Simulation summary

- BaCu2GaS4 in I-42m: PET-OMAD-S (machine-learned potential) shear modulus (Hill average) 24.25 GPa, Young's modulus (Hill average) 64.65 GPa, elastic constant C11 116.2 GPa, elastic constant C12 67.24 GPa, elastic constant C13 46.80 GPa, elastic constant C33 65.67 GPa
- BiScO₃ (bismuth scandate) in R3̄: HSE06+D3(BJ) formation energy -2.42 eV/atom